Simulation summary

## Ca3Mn2W2O12 in P1
r2SCAN+U results
modulus of rigidity: 78.6 GPa
modulus of elasticity: 199 GPa
transverse contraction ratio: 0.27
ρ$_{calc}$: 5.81 g/cm3
bulk modulus −V(∂P/∂V): 139 GPa
universal elastic anisotropy index: 0.32

## SnAg$_2$TeS$_2$ in Imm2
r2SCAN+rVV10 results
modulus of rigidity: 11.0 GPa
modulus of elasticity: 30.9 GPa
transverse contraction ratio: 0.40
ρ$_{calc}$: 5.44 g/cm3
bulk modulus −V(∂P/∂V): 51.4 GPa
universal elastic anisotropy index: 1.7

## In$_4$Sb$_2$S$_9$ in P-3c1
DFT-r2SCAN results
modulus of rigidity: 24.8 GPa
modulus of elasticity: 67.2 GPa
transverse contraction ratio: 0.35
ρ$_{calc}$: 4.68 g/cm3
bulk modulus −V(∂P/∂V): 76.2 GPa
universal elastic anisotropy index: 0.02

## Y4Sb2PS in P2/m
r2SCAN+rVV10 results
modulus of rigidity: 51.3 GPa
modulus of elasticity: 126 GPa
transverse contraction ratio: 0.23
ρ$_{calc}$: 5.39 g/cm3
bulk modulus −V(∂P/∂V): 78.6 GPa
universal elastic anisotropy index: 0.75

## In$_2$Ni$_3$Se$_2$ shandite
DFT-r2SCAN results
modulus of rigidity: 34.7 GPa
modulus of elasticity: 91.1 GPa
transverse contraction ratio: 0.31
ρ$_{calc}$: 7.80 g/cm3
bulk modulus −V(∂P/∂V): 80.2 GPa
universal elastic anisotropy index: 1.0

## Ir$_7$Zr in Fm-3m
DFT-r2SCAN results
modulus of rigidity: 204 GPa
modulus of elasticity: 508 GPa
transverse contraction ratio: 0.24
ρ$_{calc}$: 20.1 g/cm3
bulk modulus −V(∂P/∂V): 330 GPa
universal elastic anisotropy index: 0.30

## Ru$_2$YSiC in Cmcm
DFT-r2SCAN results
modulus of rigidity: 84.1 GPa
modulus of elasticity: 221 GPa
transverse contraction ratio: 0.31
ρ$_{calc}$: 7.36 g/cm3
bulk modulus −V(∂P/∂V): 193 GPa
universal elastic anisotropy index: 0.30

## NiTiBaP$_2$ in I-4m2
DFT-r2SCAN results
modulus of rigidity: 40.0 GPa
modulus of elasticity: 102 GPa
transverse contraction ratio: 0.28
ρ$_{calc}$: 5.03 g/cm3
bulk modulus −V(∂P/∂V): 75.0 GPa
universal elastic anisotropy index: 0.14